[ωB97X-D3(BJ)] gaseous [(GaF3)2]⁻, doublet, rearranged, anion of: gallium trifluoride dimer: R_Ga–Ga = 3.547 angstrom, closest Ga-F distance = 1.769 angstrom
[DFT (PBEsol)] polar orthorhombic HfO2 (space group 29) with a cation-site Ce fraction of 6.25%, (111) film at +1% biaxial strain, one quasi-random Hf30Ce2O64 cell, uniform polarization reversal with the polar and spacer layers swapping roles (remark: not checked against measurements; another path to the same state is lower): switching barrier Eb = 72.8 meV per formula unit
[transition-state theory on ωB97M-V//r2SCAN+rVV10] hydroxylated monoclinic ZrO2(-111) facet bearing 4.5 bridging OH groups per square nanometer, reaction O-H* + HfCl4 → O-HfCl3* + HCl, 1.33 nm² cell, gas at 10 Pa (remark: not checked against measurements; with estimated vibrations): Ea,des of the gaseous product at 250 °C (Arrhenius) = 0.45 eV, log10 of the desorption rate constant of the gaseous product in s⁻¹ at 250 °C = 10.8
[B3LYP-D4/C-PCM with no outer waters] [Ce(C4H4O6)(H2O)6]²⁺(aq), square antiprismatic, singlet, ligand bound by 1 alcohol O and 1 carboxyl O, protonated at alcohol O and carboxyl O; ligand, in any protonation state: L-tartrate: bond length from Ce to the ligand's alcohol O = 2.089 Å, Ce–O coordination distance for the bound carboxyl group = 2.334 angstrom, shortest Ce–O(water) distance = 2.450 angstrom, d_max(Ce–OH2) = 2.540 angstrom
[DFT-LDA] perovskite-structured SrTiO3, (001) film at +0.5% biaxial strain, space group Ima2, pseudocubic axes a ≤ b, single domain at 0 K and fixed strain (remark: the same calculation in r2SCAN+rVV10 missed its lab check; the cell is polar, so this may be a frozen ferroelectric's response; its symmetry isn't settled; omits the quantum motion that keeps real SrTiO3 non-polar): relative permittivity normal to the film between −1 and +1 MV/cm = 180, out-of-plane ΔP at 1 MV/cm = 15.83 μC/cm², stored energy density at an out-of-plane field of 1 MV/cm = 6.09 J/cm³
[HSE06 ΔSCF on r2SCAN+rVV10 geometries] Si(111), with one H on each top Si atom, F atom (in CHF2; bonded to C; one of 2 alike) of reacted CF2 (turned into CHF2 (with H from the slab, on Si)), coverage 0.87 per nm² (remark: not checked against measurements; other products may be lower): F 1s core-level shift with respect to C-bound F in gaseous CF2 = -4.26 eV
[transition-state theory on optB88-vdW//r2SCAN+rVV10] a-Si3N4 with 4.3 NH2/nm² and 4.3 NH/nm², reaction [C11H19O2]* + HfCp(NMe2)3 → NMe2* + [C11H19O2]Hf(C5H5)(NMe2)2 (HfCp(NMe2)3 = (cyclopentadienyl)tris(dimethylamido)hafnium) at a full inhibitor layer of 2,2,6,6-tetramethyl-3,5-heptanedione (enol) (bound by Hthd + NH2* → C11H19O2* + NH3; 1.7 per nm²), less one molecule per cell,, 1.16 nm² cell, gas at 10 Pa (remark: not checked against measurements; from a constrained structure, not a true saddle; its edge-sharing tetrahedra may be unusually reactive; one patch of a glass that a learned potential made; the final products' energy is unknown; the reference layer relaxed to a lower form; the slab has a lower form; with estimated vibrations): log10(net TOF / s⁻¹) at 150 °C, without competing reactions = -54.3, log10(net TOF / s⁻¹) at 250 °C, without competing reactions = -44.8, log10(net TOF / s⁻¹) at 350 °C, without competing reactions = -38.4
[PBEsol ΔSCF on r2SCAN+rVV10 geometries] pristine NiSi(010) in the Pnma setting with b as the smallest lattice parameter, O atom (bonded to H and C, and to Ni of the surface) of intact adsorbed acetic acid, coverage 0.89 per nm² (remark: its lab check passed, but had no case like this; the thin slab distorts; the surface is metastable, as it has a lower form; at best metastable, as a reacted form is lower): O 1s XPS peak position on a Fermi-referenced binding-energy scale calibrated with one measured line = 532.76 eV
[HSE06 hybrid DFT] HfZrO4 (space group Cmmm), interstitial H: r_min(H–O), charge state q = +1 = 0.98 angstrom, r_min(H–Hf), charge state q = -1 = 1.93 angstrom
[DFT-LDA] polar o-Hf0.5Zr0.5O2 co-doped with cation-site Ga (6.25%) and anion-site F (3.12%), stress-free, one quasi-random Hf15Zr15Ga2O62F2 cell, single domain, axis 1 the long one and 3 along the polarization as counted from fluorite (remark: not checked against measurements): C11 = 372 GPa, C22 = 390 GPa, C33 = 391 GPa, C23 = 134 GPa, C13 = 118 GPa, C12 = 146 GPa
[PBEsol on r2SCAN geometries] AlN (space group P6_3mc), Cd on Al's site at the I1 stacking fault on (0001), charge -1 (remark: not checked against measurements): dopant segregation energy at the site closest to the fault plane, taken from the side of the polar fault with the lower dopant energy, negative values meaning segregation is favored = 0.100 eV, dopant segregation energy at the most favorable site near the fault, taken from the side of the polar fault with the lower dopant energy, negative values meaning segregation is favored = -0.068 eV
[PBE0-D3(BJ)//ωB97X-D3(BJ)] gaseous Li(MeCp), name: (methylcyclopentadienyl)lithium (remark: not checked against measurements): vertical ionisation energy (VIE) = 7.61 eV, adiabatic ionisation energy = 7.21 eV